formula & symmetry & theory & result \\
\hline
Co2Ni4Cu & R-3m & r2SCAN & shear modulus 94 GPa; Young's modulus 246 GPa \\
CuGaTeSe & #24 & r2SCAN+rVV10 & density 5.84 g/cm³; energy above competing phases 24 meV/atom; cohesive energy 3.51 eV/atom \\
(100)-oriented Mg$_{5}$Te$_{4}$S surface & #119 & the study of adsorption in HSE06+D4 (starting from r2SCAN+rVV10's structures) & adsorption energy of CO by HSE06+D4 -0.53 eV \\
InAl$_{2}$N$_{3}$ & #36 & r2SCAN & mean electron effective mass 0.28 electron masses \\